We ran r²SCAN on orthorhombic Pd3Pt2Sb [Cmmm, no. 65] and found that its total DOS at the Fermi energy calculated with SOC is 0.61 per eV per atom.